Formula	System	Functional	Remark	Quadrupole coupling C_Q of ⁷¹Ga [MHz]
amorphous InGaZnO4 quenched at 3 K/ps	Ga atom (bonded to 4 O; 2.96 Å from the defect) at interstitial H (charge -1; as H on metal; nearest metals Zn at 1.6 Å, Zn at 1.8 Å, Ga at 2.8 Å, Ga at 3.0 Å and In at 3.1 Å)	HSE06 on r2SCAN geometries	such values missed their lab check; a learned potential made the glass; usually not the lowest form at this charge	14.0